First-principles data

Crystal, Space group, Theory, 450 nm reflectance [%], 550 nm reflectance [%], 633 nm reflectance [%], 650 nm reflectance [%]
Pd₅Pu, "Cmmm, #65", r²SCAN, 51, 51, 54, 55
Sc₄C₂SbS, "P6̄m2, #187", r²SCAN, 42, 42, 41, 42